DFT results

Sr6AuSn2 (P21/c) / DFT (r2SCAN) / field gradient Vzz (Sn) -8.57 ×10²¹ V/m² / field gradient's asymmetry (Sn) 0.43